Calculated properties

formula, symmetry, functional, formation enthalpy [eV/atom]
Ba3NiSi, No. 187, r2SCAN+rVV10, -0.25
TiNb5Ni2Si6, No. 44, DFT (r2SCAN), -0.70